Simulation summary

Calculations on germanium incorporated on the indium sublattice in InIr4Ti3 [P4/mmm] (1 in 4) with DFT-PBEsol yield a substitution energy of -0.4 eV.

Calculations on silicon incorporated on the aluminum sublattice in NiAs-type aluminum arsenide [P6_3/mmc] (1 in 18) with DFT-PBEsol yield a substitution energy of 0.9 eV.

Calculations on hafnium incorporated on the titanium sublattice in CuTiZr [P4/nmm] (1 in 8) with PET-OMat-S (machine-learned potential) yield a substitution energy of 0.0 eV.

Calculations on aluminum incorporated on the gallium sublattice (site 3 of 4) in ordered In0.5Ga0.5P0.375As0.625 [P3m1] (1 in 12) with SCAN+rVV10 (remark: doubtful: it includes the strain energy of another functional's geometry) yield a substitution energy of -0.5 eV.

With DFT (r2SCAN), we obtain for niobium incorporated on the scandium sublattice in Au2RhSc [P4/mmm] (1 in 8) a substitution energy of 2.9 eV.

Calculations on Se substituting for S (next to 5 Cd and 1 Sn) in Cd3SnS4 [P4/mmm] (1 in 16) with hybrid DFT (HSE06) yield a substitution energy of 0.1 eV.

Calculations on magnesium incorporated on the silver sublattice (next to 8 Ag and 4 Ga) in ordered Ag3Ga0.5Al0.5 [P4/mmm] (1 in 24) with hybrid DFT (HSE06) (remark: doubtful) yield a substitution energy of -0.4 eV.

Calculations on silver incorporated on the lead sublattice (site 2 of 3) in CdPb6Te7 [I4/mmm] (1 in 12) with hybrid DFT (HSE06) (remark: doubtful: it includes the strain energy of another functional's geometry) yield a substitution energy of 1.5 eV.

With r2SCAN+D3(BJ), we obtain for aluminum incorporated on the tin sublattice in Sn4Rh4Ba3 [I-42m] (1 in 12) a substitution energy of 0.4 eV.

With r2SCAN+SOC, we obtain for ruthenium incorporated on the cadmium sublattice in stannite copper cadmium germanium selenide [I-42m] (1 in 4) a substitution energy of 2.4 eV.

Calculations on copper on a lattice site in tellurium [P3_121] (1 in 27) with vdW-DF (remark: doubtful: it includes the strain energy of another functional's geometry) yield a substitution energy of 1.1 eV.

Calculations on copper incorporated on the gold sublattice (next to 4 Au and 8 Pd) in Au3Pd4Ti [C2/m] (1 in 12) with MACE-MPA-0 (machine-learned potential) yield a substitution energy of 0.1 eV.

With DFT-PBEsol, we obtain for bismuth incorporated on the magnesium sublattice in MgBaH4 [Cmcm] (1 in 8) a substitution energy of 3.6 eV.

Calculations on copper incorporated on the magnesium sublattice (site 2 of 2) in ordered Mg0.25Cd0.375Zn0.375S [Pm] (1 in 4) with N12 (remark: doubtful: it includes the strain energy of another functional's geometry) yield a substitution energy of 3.0 eV.

With SevenNet-l3i5 (machine-learned potential), we obtain for N substituting for O (next to 3 Hf) in PbHfO3 [P-1] (1 in 18) a substitution energy of 4.3 eV.

Calculations on F substituting for O (4-fold site) in IrNi2AgO6 [R3] (1 in 24) with DFT (r2SCAN) (remark: doubtful) yield a substitution energy of -1.5 eV.